First-principles data

glassy B20Co28Fe52 by r2SCAN (remark: a learned potential made the glass) -> E 154.482 GPa
V6Fe5Ni (Immm, #71) by r2SCAN + spin-orbit coupling -> orbital moment per Ni atom (M ∥ a) 0.028 μ_B
Cs2HgSeBr6 (I4/mmm, #139) by r2SCAN+rVV10 -> main component V_zz of the EFG tensor at Hg -45.9 ×10²¹ V/m², Hg-site field-gradient asymmetry parameter 0.00
Ca5Pt3 (P63/mcm, #193) by r2SCAN -> main component V_zz of the EFG tensor at Pt -16.3 ×10²¹ V/m², Pt-site field-gradient asymmetry parameter 0.15
MnCo2GaN (P4/mmm, #123) by r2SCAN + spin-orbit coupling -> manganese orbital moment m_orb for S ∥ c 0.022 μ_B, cobalt orbital moment m_orb for S ∥ c 0.016 μ_B, gallium orbital moment m_orb for S ∥ c -0.002 μ_B, orbital moment per Mn atom (M ∥ a) 0.010 μ_B
BaSbO(BO3) (Pnma, #62), Ba_Sb by r2SCAN with HSE06 band edges -> emission FWHM at 300 K for electron capture in charge state 0 0.62 eV
sillenite Bi12GeO20, vanadium on the Ge site, growth conditions most conducive to defect formation by r2SCAN with HSE06 band edges (remark: further charges may be stable) -> defect formation energy at mid-gap -1.14 eV
Mn2FeC (P21/c) by r2SCAN + spin-orbit coupling -> m_orb(Fe) for M ∥ [1 0 −0.31] 0.041 μ_B
CrMn2Ni9 (P4/mmm, #123) by r2SCAN + spin-orbit coupling -> chromium orbital moment m_orb for S ∥ c 0.009 μ_B, manganese orbital moment m_orb for S ∥ c 0.013 μ_B, orbital moment per Cr atom (M ∥ a) 0.009 μ_B, orbital moment per Mn atom (M ∥ a) 0.013 μ_B
VPd8Pt2 (C2/m, #12) by r2SCAN + spin-orbit coupling -> m_orb(V) for M ∥ [−0.11 0 1] 0.027 μ_B, m_orb(Pt) for M ∥ [−0.11 0 1] 0.069 μ_B, m_orb(V) for M ∥ [0.92 0 1] 0.032 μ_B, m_orb(Pt) for M ∥ [0.92 0 1] 0.059 μ_B
Ba2AlTe4 (P21/m, #11) by HSE06 + spin-orbit coupling -> intrinsic S(600 K) along the σ_max axis 0 uV/K
Ca2IrPdN (P4/mmm, #123), 193Ir Mössbauer spectrum by r2SCAN -> Ir Mössbauer ΔE_Q -8.85 mm/s, main component V_zz of the EFG tensor at Ir -57.4 ×10²¹ V/m², Ir-site field-gradient asymmetry parameter 0.00
Sc6CrBi2 (P-62m, #189) by r2SCAN -> mean spins by Hirshfeld partitioning (Cr) 3.07 μB
lanthanum(III) tungstate (C2/c, #15), mobile holes (h⁺) by r2SCAN + spin-orbit coupling (remark: The holes are so heavy that they may hop rather than move in bands, which the calculation assumes) -> largest ratio of power factor to scattering time at 300 K 8.0 ×10¹⁰ W/(m K² s), largest ratio of power factor to scattering time at 600 K 9.9 ×10¹⁰ W/(m K² s), largest ratio of power factor to scattering time at 900 K 9.9 ×10¹⁰ W/(m K² s)
AgFeO4 (P-1, #2) by r2SCAN+U -> Ag 4d electron count per atom (filled states) 9.3, centroid of the occupied Ag 4d PDOS (E_VBM = 0) -3.77 eV, Fe 3d electron count per atom (filled states) 5.7, centroid of the occupied Fe 3d PDOS (E_VBM = 0) -5.67 eV, O 2p electron count per atom (filled states) 4.7, centroid of the occupied O 2p PDOS (E_VBM = 0) -3.62 eV
Ti2Ni2Pt2ZnAl (P-4m2, #115) by r2SCAN -> main component V_zz of the EFG tensor at Pt -2.06 ×10²¹ V/m², Pt-site field-gradient asymmetry parameter 0.90
Be3Ir/a-SiO2 gate stack by r2SCAN (remark: a learned potential made the glass) -> rigid work of separation 2.002 J m⁻²
Ti2TaO6 (P42nm, #102) by r2SCAN+U -> ΔE_hull 1 meV atom⁻¹, spin-orbit-corrected formation energy per atom -3.257 eV/atom
magnesium aluminum oxide (P3m1, #156) by r2SCAN (remark: signs depend on the cell's orientation) -> purely electronic Pockels coefficient r33 0.07 pm/V, purely electronic Pockels coefficient r22 -0.05 pm/V, purely electronic Pockels coefficient r51 -0.03 pm/V, purely electronic Pockels coefficient r13 -0.03 pm/V
strontium monofluoride (P4/nmm, #129) by r2SCAN+rVV10 -> net magnetization 0.00 μ_B/atom
NaBa3TaO6 (R-3c, #167), H_i, growth conditions most conducive to defect formation by r2SCAN with HSE06 band edges -> defect formation energy at mid-gap 0.69 eV
scheelite-type KTcO4 (I41/a), at 300 K by r2SCAN -> frequency ω at which the normalized cumulative κ_L of 100 nm grains reaches 50% 50 cm⁻¹, frequency ω at which the normalized cumulative κ_L of 100 nm grains reaches 90% 903 cm⁻¹
Np(HPO3)2 (P-3m1, #164) by r2SCAN+rVV10 -> mean Bader effective charge Q_B of Np 2.76 e, mean Bader effective charge Q_B of H -0.57 e, mean Bader effective charge Q_B of P 3.68 e, mean Bader effective charge Q_B of O -1.50 e
Pt8AuB5 (C2/m, #12) by r2SCAN -> main component V_zz of the EFG tensor at Au -15.7 ×10²¹ V/m², Au-site field-gradient asymmetry parameter 0.42, abs(C_Q) for Au 207 MHz, highest Au NQR frequency 107 MHz